At the RPBE on rescaled r²SCAN geometries level, an oxygen interstitial (O_i) in cubic scandium trialuminide (Al3Sc) [Pm-3m] (lowest-energy site, O coordinated by 3 Al and 1 Sc, O from H2O with H2 as by-product) (remark: not checked against measurements) shows a solution energy (without zero-point energy) of -0.13 eV and a solution energy (with zero-point energy from r2SCAN) of -0.34 eV.
According to r²SCAN on HSE06 geometries, N on Al's site in wurtzite AlN [P63mc] (charge -1, spin 1/2, about Cs symmetry, nucleus: Al with 4 N at 1.87 to 2.06 Å, 3.12 Å from the atom with the most spin, mean of 2 alike) (remark: the isotropic part lacks core polarization) has an isotropic ²⁷Al hyperfine coupling a of 29.5 MHz and an axial ²⁷Al hyperfine coupling b (A∥ = a + 2b) of 2.56 MHz.
At the G0W0 from r²SCAN + r²SCAN+rVV10 relaxation energies level, an arsenic dopant on a cadmium site (As_Cd) in hexagonal cadmium selenide (remark: spin-orbit coupling matters here, and is left out; a charge may not be stable; not converged with the cell's size; not checked against measurements) shows a transition level above valence band (+2/+1) of 0.17 eV.
According to r²SCAN+rVV10, the etch step ClF3(g) → ClF2 (on 1 Ge) + F (on 1 Ge) (ClF3 breaking its Cl-F bond) on buckled-dimer p(2×2) phase of the pristine Ge(100) surface (1.28 nm² surface cell) (remark: not checked against measurements; no saddle was found) has an activation barrier (from the start of the path) of 0.00 eV.